Simulation summary

Compound & Symmetry & Case & Functional & Lattice thermal conductivity within one 100 nm grain (a) [W/(m K)] & Lattice thermal conductivity within one 100 nm grain (b) [W/(m K)] & Lattice thermal conductivity within one 100 nm grain (c) [W/(m K)] \\
\hline
rhombohedral CoTiF6 (cobalt titanium fluoride) & R-3 & for T = 300 K & r2SCAN+U & 3.3 & 3.3 & 4.2 \\